Calculations on tetragonal Sr₂CoN₂ in I4/mmm with HSE yield a theoretical VBM–CBM gap of 2.27 eV.

With r²SCAN, we obtain for tetragonal La₂NiPd₄Ga₃ in P4̄m2 a volume per atom of 19.1 A^3/atom.

With r²SCAN, we obtain for monoclinic Rb₃Nd₂SmO₆ in C2/m an E_f of -2.81 eV per atom.

Calculations on La4Se5S in Immm with r2SCAN+rVV10 yield an electron effective mass of 0.50 m_e.

Calculations on monoclinic Sr₂PbPuO₆ in P2₁/c with r2SCAN+U yield a shortest Pu–O bond length of 2.05 Å, a shortest Pb–O bond length of 2.45 Å and a shortest Sr–O bond length of 2.48 Å.

With r2SCAN+rVV10, we obtain for tetragonal Cs₄FeSe₄ in P4₂/nmc a cesium electric field gradient (Vzz) of 6.02 ×10²¹ V/m², a Cs-site field-gradient asymmetry parameter of 0.17, a Cs quadrupolar coupling constant CQ (absolute value) of 0.499 MHz, a maximum cesium nuclear quadrupole resonance (NQR) frequency of 0.107 MHz, an iron electric field gradient (Vzz) of 1.31 ×10²¹ V/m² and a Fe-site field-gradient asymmetry parameter of 0.00.

With r²SCAN, we obtain for Ba8RhAg6 in R-3 a rhodium electric field gradient (Vzz) of 1.60 ×10²¹ V/m², a Rh-site field-gradient asymmetry parameter of 0.00, a silver electric field gradient (Vzz) of -5.26 ×10²¹ V/m² and an Ag-site field-gradient asymmetry parameter of 0.43.

With HSE, we obtain for C8H8Cl2N4Zn in Ccce a theoretical VBM–CBM gap of 3.60 eV.